N5 Sc4 Ti1(110) surface [I4/mmm, tetragonal], 4.4-Å-thick slab
functional: GGA-PBEsol
theoretical band gap: 0.00 eV

Ca2Cu4GeAs3 [P-4m2]
functional: HSE06
theoretical band gap: 0.00 eV

Bi1 Sc5(010) surface [Cmmm, orthorhombic], 20.9-Å-thick slab
functional: HISS
theoretical band gap: 0.00 eV

Al1 Ga1 Hf2 Pt12 [I4/mmm, tetragonal]
functional: GGA-PBEsol
theoretical band gap: 0.00 eV

Sc6 Si1 Sn2 [P6̄2m, hexagonal]
functional: LDA
theoretical band gap: 0.00 eV

Fe4 Ni1 Pt3(110) surface [P4/mmm, tetragonal], 7.5-Å-thick slab
functional: r²SCAN
theoretical band gap: 0.00 eV

Al2 As3 B1(100) surface [I4̄m2, tetragonal], 5.6-Å-thick slab
functional: N12-SX
theoretical band gap: 0.00 eV

SnVPtS6 [Cm]
functional: r²SCAN+D3(BJ)
theoretical band gap: 0.50 eV